amorphous indium gallium zinc oxide with an atomic ratio of In:Ga:Zn = 3:2:1, O atom (bonded to 4 In; 3.22 Å from the defect) at an O vacancy holding one H (charge -1; as H on metal; the missing O was bonded to 2 In, 1 Ga and 1 Zn; nearest metals Ga at 2.1 Å, In at 2.1 Å, Zn at 2.5 Å, In at 2.5 Å and In at 3.6 Å) by r²SCAN (remark: such values missed their lab check; a learned potential made the glass; metals trap two of the electrons, and in HSE06 such forms are almost never as stable as charge +1; includes a lasting rearrangement of the glass) → ¹⁷O NMR quadrupolar coupling parameter C_Q 2.34 MHz, electric field gradient asymmetry parameter 0.80
amorphous In-Ga oxide (In:Ga = 3:1), O atom (of a hydroxyl; neighbours In at 2.25 Å (which has 5 O), In at 2.28 Å (6 O), In at 2.36 Å (7 O); H at 1.013 Å; 1.01 Å from the defect) at interstitial H (charge -1; as a hydroxyl; nearest metals In at 2.5 Å, In at 2.5 Å, In at 2.6 Å, In at 2.8 Å and In at 3.2 Å) by r²SCAN (remark: such values missed their lab check; a learned potential made the glass; metals trap two of the electrons, and in HSE06 such forms are almost never as stable as charge +1; includes a lasting rearrangement of the glass; the sign means little, as η is near 1) → ¹⁷O NMR quadrupolar coupling parameter C_Q -3.66 MHz, electric field gradient asymmetry parameter 0.90
amorphous ternary oxide containing indium and zinc in a mole ratio of 2 to 1, O atom (of a hydroxyl; neighbours Zn at 1.99 Å (which has 4 O), In at 2.30 Å (6 O), In at 2.46 Å (6 O); H at 0.983 Å; 0.98 Å from the defect) at interstitial H (charge +1; as a hydroxyl; nearest metals Zn at 2.4 Å, Zn at 2.6 Å, In at 2.7 Å, In at 2.9 Å and In at 2.9 Å) by LAK on r²SCAN geometries (remark: such values missed their lab check; a learned potential made the glass) → ¹⁷O NMR quadrupolar coupling parameter C_Q -5.55 MHz, electric field gradient asymmetry parameter 0.36
amorphous ternary oxide containing indium and zinc in a mole ratio of 1 to 5, O atom (bonded to 4 Zn; 2.33 Å from the defect) at an O vacancy holding one H (charge +1; as H on metal; the missing O was bonded to 1 In and 3 Zn; nearest metals Zn at 2.1 Å, Zn at 2.2 Å, Zn at 2.4 Å, In at 2.4 Å and Zn at 3.1 Å) by HSE06 on r²SCAN geometries (remark: such values missed their lab check; a learned potential made the glass) → ¹⁷O NMR quadrupolar coupling parameter C_Q -2.42 MHz
amorphous Ga-Zn oxide (Ga:Zn = 1:1), O atom (bonded to 1 Ga and 2 Zn; 2.72 Å from the defect) at an O vacancy holding one H (charge -1; as H on metal; the missing O was bonded to 2 Ga and 1 Zn; nearest metals Ga at 1.8 Å, Ga at 1.8 Å, Zn at 2.4 Å, Zn at 3.0 Å and Zn at 3.3 Å) by LAK on r²SCAN geometries (remark: such values missed their lab check; a learned potential made the glass; metals trap two of the electrons) → ¹⁷O NMR quadrupolar coupling parameter C_Q 4.83 MHz
amorphous In2O3, O atom (bonded to 4 In; 2.89 Å from the defect) at interstitial H (charge -1; as H on metal; nearest metals In at 1.9 Å, In at 2.8 Å, In at 2.8 Å, In at 3.1 Å and In at 3.5 Å) by LAK on r²SCAN geometries (remark: such values missed their lab check; a learned potential made the glass; usually not the lowest form at this charge) → ¹⁷O NMR quadrupolar coupling parameter C_Q -1.30 MHz
amorphous indium gallium zinc oxide with an atomic ratio of In:Ga:Zn = 3:1:1, O atom (bonded to 1 In, 1 Ga and 2 Zn; 3.97 Å from the defect) at an O vacancy holding one H (charge -1; as H on metal; the missing O was bonded to 2 In, 1 Ga and 1 Zn; nearest metals Zn at 2.0 Å, Ga at 2.1 Å, In at 2.3 Å, In at 2.5 Å and In at 3.2 Å) by r²SCAN (remark: such values missed their lab check; a learned potential made the glass; it may ionize in a larger cell; metals trap two of the electrons, and in HSE06 such forms are almost never as stable as charge +1) → ¹⁷O NMR quadrupolar coupling parameter C_Q 2.83 MHz, electric field gradient asymmetry parameter 0.16
amorphous indium gallium zinc oxide with an atomic ratio of In:Ga:Zn = 3:1:2, O atom (bonded to 2 In, 1 Ga and 1 Zn; 3.37 Å from the defect) at interstitial H (charge -1; as a hydroxyl; nearest metals Ga at 2.6 Å, In at 2.7 Å, In at 2.7 Å, Zn at 2.8 Å and Zn at 2.8 Å) by r²SCAN (remark: such values missed their lab check; a learned potential made the glass; metals trap two of the electrons, and in HSE06 such forms are almost never as stable as charge +1; includes a lasting rearrangement of the glass) → ¹⁷O NMR quadrupolar coupling parameter C_Q 2.06 MHz, electric field gradient asymmetry parameter 0.79
amorphous In-Ga-Zn oxide (In:Ga:Zn = 10:1:1), O atom (bonded to 2 In and 1 Ga at 1.85 to 2.20 Å), defect-free, quenched sample 7 by r²SCAN (remark: such values missed their lab check; a learned potential made the glass) → ¹⁷O NMR quadrupolar coupling parameter C_Q 5.25 MHz, electric field gradient asymmetry parameter 0.65
amorphous ternary oxide containing gallium and zinc in a mole ratio of 1 to 5, O atom (bonded to 1 Ga and 3 Zn at 2.03 to 2.12 Å), defect-free, melt-quenched sample 6 by HSE06 on r²SCAN geometries (remark: such values missed their lab check; a learned potential made the glass) → ¹⁷O NMR quadrupolar coupling parameter C_Q 3.19 MHz
amorphous InGaZnO4, O atom (bonded to 1 In, 1 Ga and 2 Zn; to 1 Ga and 3 Zn without the defect; 2.50 Å from the defect) at an O vacancy holding one H (charge -1; as H on metal; the missing O was bonded to 2 In and 2 Zn; nearest metals Zn at 1.8 Å, Zn at 2.0 Å, In at 2.1 Å, In at 2.6 Å and Zn at 3.8 Å) by r²SCAN (remark: such values missed their lab check; a learned potential made the glass; it may ionize in a larger cell; metals trap two of the electrons, and in HSE06 such forms are almost never as stable as charge +1) → ¹⁷O NMR quadrupolar coupling parameter C_Q -3.29 MHz, electric field gradient asymmetry parameter 0.60
amorphous ternary oxide containing gallium and zinc in a mole ratio of 2 to 1, O atom (bonded to 2 Ga and 1 Zn; 3.40 Å from the defect) at interstitial H (charge +1; as a hydroxyl; nearest metals Zn at 2.4 Å, Ga at 2.4 Å, Ga at 2.6 Å, Zn at 2.6 Å and Ga at 2.8 Å) by r²SCAN (remark: such values missed their lab check; a learned potential made the glass; includes a lasting rearrangement of the glass) → ¹⁷O NMR quadrupolar coupling parameter C_Q 5.02 MHz, electric field gradient asymmetry parameter 0.54